DFT results

Mg2SnO4 (magnesium orthostannate) (#65); ensemble Monte Carlo (on r2SCAN's valleys corrected by HSE06); fall of the electrons' velocity between the field of its maximum and twice that field 29 %; maximum drift velocity of electrons 2.33 10⁷ cm/s; field at which electrons reach 90% of their maximum velocity 490 kV/cm; electron mobility along the field by Monte Carlo 200 cm²/(V s); field at the electrons' peak velocity 680 kV/cm; mean energy of electrons at 100 kV/cm 0.052 eV
ZnIn2TeS3 (P2/m); ensemble Monte Carlo (on r2SCAN's valleys corrected by HSE06); fall of the electrons' velocity between the field of its maximum and twice that field 20 %; maximum drift velocity of electrons 1.07 10⁷ cm/s; field at which electrons reach 90% of their maximum velocity 38 kV/cm; electron mobility along the field by Monte Carlo 370 cm²/(V s); field at the electrons' peak velocity 56 kV/cm; mean energy of electrons at 100 kV/cm 0.218 eV
3R-gallium selenide; ensemble Monte Carlo (on r2SCAN's valleys corrected by HSE06); fall of the electrons' velocity between the field of its maximum and twice that field 11 %; maximum drift velocity of electrons 0.69 10⁷ cm/s; field at which electrons reach 90% of their maximum velocity 46 kV/cm; electron mobility along the field by Monte Carlo 350 cm²/(V s); mean energy of electrons at 100 kV/cm 0.216 eV; mean velocity of electrons over their first 50 nm at 100 kV/cm 0.84 10⁷ cm/s
LiInP (P-3m1); ensemble Monte Carlo (on r2SCAN's valleys corrected by HSE06); fall of the electrons' velocity between the field of its maximum and twice that field 17 %; maximum drift velocity of electrons 1.26 10⁷ cm/s; field at which electrons reach 90% of their maximum velocity 77 kV/cm; electron mobility along the field by Monte Carlo 270 cm²/(V s); mean energy of electrons at 100 kV/cm 0.158 eV; mean velocity of electrons over their first 50 nm at 100 kV/cm 1.28 10⁷ cm/s
Cd2MgTe3 (#9); ensemble Monte Carlo (on r2SCAN's valleys corrected by HSE06); fall of the electrons' velocity between the field of its maximum and twice that field 33 %; maximum drift velocity of electrons 1.44 10⁷ cm/s; field at which electrons reach 90% of their maximum velocity 18 kV/cm; electron mobility along the field by Monte Carlo 760 cm²/(V s); mean energy of electrons at 100 kV/cm 0.925 eV; mean velocity of electrons over their first 50 nm at 100 kV/cm 3.26 10⁷ cm/s
Be2Zn3S5 (#4); ensemble Monte Carlo (on r2SCAN's valleys corrected by HSE06); fall of the electrons' velocity between the field of its maximum and twice that field 16 %; maximum drift velocity of electrons 1.19 10⁷ cm/s; field at which electrons reach 90% of their maximum velocity 61 kV/cm; electron mobility along the field by Monte Carlo 310 cm²/(V s); mean energy of electrons at 100 kV/cm 0.141 eV; mean velocity of electrons over their first 50 nm at 100 kV/cm 1.26 10⁷ cm/s
Al2BeSe4 (#31); ensemble Monte Carlo (on r2SCAN's valleys corrected by HSE06); fall of the electrons' velocity between the field of its maximum and twice that field 3 %; maximum drift velocity of electrons 1.33 10⁷ cm/s; field at which electrons reach 90% of their maximum velocity 37 kV/cm; electron mobility along the field by Monte Carlo 680 cm²/(V s); mean energy of electrons at 100 kV/cm 0.176 eV; mean velocity of electrons over their first 50 nm at 100 kV/cm 1.54 10⁷ cm/s
ordered Mg0.5Cd0.5S (#122); ensemble Monte Carlo (on r2SCAN's valleys corrected by HSE06); fall of the electrons' velocity between the field of its maximum and twice that field 33 %; maximum drift velocity of electrons 1.83 10⁷ cm/s; field at which electrons reach 90% of their maximum velocity 91 kV/cm; electron mobility along the field by Monte Carlo 290 cm²/(V s); field at the electrons' peak velocity 120 kV/cm; mean energy of electrons at 100 kV/cm 0.255 eV
ordered Cd0.75Zn0.25S (#31); ensemble Monte Carlo (on r2SCAN's valleys corrected by HSE06); fall of the electrons' velocity between the field of its maximum and twice that field 34 %; maximum drift velocity of electrons 1.96 10⁷ cm/s; field at which electrons reach 90% of their maximum velocity 49 kV/cm; electron mobility along the field by Monte Carlo 520 cm²/(V s); field at the electrons' peak velocity 63 kV/cm; mean energy of electrons at 100 kV/cm 1.050 eV